Calculated properties

Al1 Ga2 P3 (P3m1), Zn(Ga) (site 3 of 4), 1 in 12
functional: PBEsol
lattice constant a: 3.854 Å
lattice constant c: 18.83 Å
mean distance from the doped site to its 4 nearest neighbours: 2.342 Å
change in volume per atom: -0.261 %

B1 In4 P5 (Cm)
functional: r2SCAN
lattice constant a: 13.12 Å
lattice constant b: 3.960 Å
lattice constant c: 9.784 Å
density: 4.638 g/cm³
mean distance to the nearest neighbour: 2.330 Å
β of the conventional cell: 118.3 °